Within BEEF-vdW, orthorhombic Ti-In compound TiIn2 [Cmmm, #65] is found to have an electronic DOS in a window of about ±0.2 eV centered on the Fermi energy of 0.533 states/eV per atom.
Within HSE, the (100) surface of Ni4Au3 [I4/mmm] (5.5 Å film) (remark: doubtful: the cells may be in different spin or electronic states, so their differences needn't come from the stated change) is found to have an electronic DOS in a window of about ±0.2 eV centered on the Fermi energy of 0.262 states/eV per atom, an electron spin polarization in an energy window around EF of -3.47 % and a highest spin moment of any atom of 1.188 μB.
A (110)-oriented surface of tetragonal Ta-W compound Ta5W4 [I4/mmm, #139] (d_slab = 6.8 Å) was studied in HISS (remark: doubtful: the average over energy may be far from the value at the Fermi level itself, and can even change the other way), where its electronic DOS in a window of about ±0.2 eV centered on the Fermi energy equals 0.725 states/eV per atom.
tetragonal Rh-Pt compound RhPt5 [P4/mmm, #123] was studied in r²SCAN, where its electronic DOS in a window of about ±0.2 eV centered on the Fermi energy equals 1.711 states/eV per atom.
A (11-20)-cut slab of Ba-Mg-Au compound BaMgAu2 (thickness t ≈ 14 Å (ordered-cell indices), Ag substitution at the outermost Au sites) was studied in r²SCAN, where its electronic DOS in a window of about ±0.2 eV centered on the Fermi energy equals 0.546 states/eV per atom.
Within HSE, a (11-20)-cut slab of In2AuCoSb2 (indium gold cobalt antimonide) (thickness t ≈ 9 Å (ordered-cell indices), Ag substitution at the outermost In sites) is found to have an electronic DOS in a window of about ±0.2 eV centered on the Fermi energy of 0.290 states/eV per atom, an electron spin polarization in an energy window around EF of 2.54 % and a highest spin moment of any atom of 1.956 μB.
A (100)-cut slab of Zr-Au-Cu compound ZrAuCu (thickness ≈ 8 Å, Pt substituted for the outermost Au) was studied in r²SCAN, where its electronic DOS in a window of about ±0.2 eV centered on the Fermi energy equals 0.587 states/eV per atom, its electron spin polarization in an energy window around EF equals 20.02 % and its highest spin moment of any atom equals 0.501 μB.
Within HSE, hexagonal Au-Zn compound Au3Zn [P-6m2, #187] is found to have an electronic DOS in a window of about ±0.2 eV centered on the Fermi energy of 0.278 states/eV per atom and an average Fermi velocity of 11.01 10⁵ m/s.
The (111) surface of Co8N [Fm-3m] (4.1 Å film) was studied in r²SCAN, where its electronic DOS in a window of about ±0.2 eV centered on the Fermi energy equals 0.826 states/eV per atom and its highest spin moment of any atom equals 2.110 μB.
Within r²SCAN, Sc4TiN5 [I4/mmm] is found to have an electronic DOS in a window of about ±0.2 eV centered on the Fermi energy of 0.154 states/eV per atom.
Within BLYP, a (100)-oriented surface of monoclinic ZrTi3V2C6 (zirconium titanium vanadium carbide) [C2/m, #12] (d_slab = 13.7 Å) is found to have an electronic DOS in a window of about ±0.2 eV centered on the Fermi energy of 0.426 states/eV per atom.
Within HSE, a (0001)-oriented surface of trigonal Co2GaGe2 (cobalt gallium germanide) [P-3m1, #164] (d_slab = 14.1 Å) is found to have an electronic DOS in a window of about ±0.2 eV centered on the Fermi energy of 0.255 states/eV per atom.
Y4Ga2O [I4/mmm] was studied in GGA-PBEsol, where its electronic DOS in a window of about ±0.2 eV centered on the Fermi energy equals 0.537 states/eV per atom, its isotropic shear modulus μ (Hill approximation) equals 46.02 GPa, its isotropic Young's modulus in the Voigt–Reuss–Hill (VRH) scheme equals 115.5 GPa, its C11 equals 172.0 GPa, its C12 equals 41.82 GPa and its C13 equals 40.13 GPa.
Within r2SCAN+SOC, the (110) surface of Pt5Al [P4/mmm] (9.8 Å film) is found to have an electronic DOS in a window of about ±0.2 eV centered on the Fermi energy of 0.989 states/eV per atom.
Within PBEsol+SOC, the (100) surface of PuCu2Si2 [I4/mmm] (3.9 Å film) (remark: not the ground state) is found to have an electronic DOS in a window of about ±0.2 eV centered on the Fermi energy of 1.625 states/eV per atom, a highest spin moment of any atom of 4.833 μB and a magnitude of the largest atomic orbital magnetic moment of 2.860 μB.
The (10-10) surface of TaMo5 [P-3m1] (15.5 Å film) was studied in GGA-PBEsol (remark: doubtful), where its electronic DOS in a window of about ±0.2 eV centered on the Fermi energy equals 0.691 states/eV per atom.
An atomically thin sheet of monoclinic TaSnS4 (tantalum tin sulfide) [C2/m, #12] (thickness of 3 layers) was studied in rVV10, where its electronic DOS in a window of about ±0.2 eV centered on the Fermi energy equals 0.409 states/eV per atom.
Within r²SCAN, a (10-10)-oriented surface of rhombohedral Mg-Au-Cu-Sn compound Mg2Au4CuSn [R-3m, #166] (d_slab = 6.6 Å) (remark: doubtful) is found to have an electronic DOS in a window of about ±0.2 eV centered on the Fermi energy of 0.345 states/eV per atom.
A (010)-oriented surface of orthorhombic Ti3MoCo2Si3 (titanium molybdenum cobalt silicide) [Amm2, #38] (d_slab = 16.1 Å) was studied in GGA-PBEsol, where its electronic DOS in a window of about ±0.2 eV centered on the Fermi energy equals 0.733 states/eV per atom.
Within r²SCAN, a (100)-oriented surface of tetragonal In-Sn compound In4Sn [P4/nbm, #125] (d_slab = 12.9 Å) (remark: doubtful) is found to have an electronic DOS in a window of about ±0.2 eV centered on the Fermi energy of 0.473 states/eV per atom.
Within N12, a (11-20)-oriented surface of rhombohedral Co-Cu-Al compound Co3Cu2Al2 [R3m, #160] (d_slab = 5.2 Å) is found to have an electronic DOS in a window of about ±0.2 eV centered on the Fermi energy of 0.862 states/eV per atom, an electron spin polarization in an energy window around EF of -58.44 % and a highest spin moment of any atom of 1.716 μB.
Within HSE, a (100)-oriented surface of CaBe2Ge2-type As2CeNi2 (d_slab = 4.2 Å) is found to have an electronic DOS in a window of about ±0.2 eV centered on the Fermi energy of 0.443 states/eV per atom.
A (11-20)-oriented surface of trigonal HfTiNbN3 (hafnium titanium niobium nitride) [P3m1, #156] (d_slab = 4.6 Å) was studied in HSE, where its electronic DOS in a window of about ±0.2 eV centered on the Fermi energy equals 0.335 states/eV per atom.
A (10-10)-oriented surface of trigonal Ru-Ir compound RuIr [P-3m1, #164] (d_slab = 7.0 Å) was studied in WC, where its electronic DOS in a window of about ±0.2 eV centered on the Fermi energy equals 1.223 states/eV per atom.